Calculated properties

DFT-r2SCAN predicts that GaN with an amorphous Al₀.₇La₀.₃O₁.₅ overlayer (remark: a learned potential made the glass) has a mass density of the insulator of 4.08 g/cm^3 and a high-frequency dielectric constant of the insulator of 3.09.

DFT-r2SCAN gives 4H-SiC with an amorphous TaTbO₄ overlayer (remark: a learned potential made the glass) a mass density of the insulator of 7.81 g/cm^3 and a high-frequency dielectric constant of the insulator of 3.91.

DFT-r2SCAN gives GaN with an amorphous P₀.₇La₀.₃O₂.₂ overlayer (remark: a learned potential made the glass) a mass density of the insulator of 3.20 g/cm^3 and a high-frequency dielectric constant of the insulator of 2.49.

DFT-r2SCAN predicts that 4H-SiC with an amorphous Sc₀.₈Hf₀.₂O₀.₉₇N₀.₄₂ overlayer (remark: a learned potential made the glass) has a mass density of the insulator of 5.01 g/cm^3 and a high-frequency dielectric constant of the insulator of 5.02.

DFT-r2SCAN gives GaN with an amorphous Mg₀.₇Al₀.₃O₁.₁₅ overlayer (remark: a learned potential made the glass) a mass density of the insulator of 2.89 g/cm^3 and a high-frequency dielectric constant of the insulator of 2.76.

DFT-r2SCAN gives amorphous La2Si2O7 on GaN (remark: a learned potential made the glass) a mass density of the insulator of 4.48 g/cm^3 and a high-frequency dielectric constant of the insulator of 3.16.

DFT-r2SCAN gives 4H-SiC with an amorphous Sc₀.₈Hf₀.₂O₁.₆ overlayer (remark: a learned potential made the glass) a mass density of the insulator of 4.80 g/cm^3 and a high-frequency dielectric constant of the insulator of 4.08.

DFT-r2SCAN gives GaN with an amorphous Sc₂O₃ overlayer (remark: a learned potential made the glass) a mass density of the insulator of 3.46 g/cm^3 and a high-frequency dielectric constant of the insulator of 4.00.

DFT-r2SCAN gives GaN with an amorphous HfO₂ overlayer (remark: a learned potential made the glass) a mass density of the insulator of 8.91 g/cm^3 and a high-frequency dielectric constant of the insulator of 4.13.